C54 RuAl₂, -1.5% uniaxial strain along [010] / r2SCAN meta-GGA / calculated direct band gap 1.334 eV